Sc3InAl3N7 (Cm), neutral interstitial oxygen (O_{i}), supercell size: 42 atoms by DFT (r2SCAN) => maximum host-atom displacement 0.506 angstrom
RbLiTe (P4/nmm), neutral interstitial oxygen (O_{i}), supercell size: 48 atoms by hybrid DFT (HSE06) => maximum host-atom displacement 0.406 angstrom
Ca4Sn3GeN8 (R-3m), neutral interstitial helium (He_{i}), supercell size: 32 atoms by DFT (r2SCAN) => maximum host-atom displacement 0.126 angstrom
Cs2TaBr6 (Fm-3m), neutral O interstitial, 36-atom cell by DFT (r2SCAN) => maximum host-atom displacement 0.854 angstrom
Fe6SiGe2 (P31m), neutral Fe vacancy (4-fold site), 27-atom cell by DFT (r2SCAN) => maximum host-atom displacement 0.234 angstrom
ScCu2O4 (I4_1/a), neutral interstitial hydrogen (H_{i}), supercell size: 28 atoms by DFT (r2SCAN) => maximum host-atom displacement 0.234 angstrom
α-K3NiO2, neutral native nickel interstitial (Ni_{i}), supercell size: 24 atoms by DFT (r2SCAN) => maximum host-atom displacement 2.003 angstrom
Ta8W (I4/mmm), neutral interstitial nitrogen (N_{i}), supercell size: 27 atoms by DFT (r2SCAN) => maximum host-atom displacement 0.365 angstrom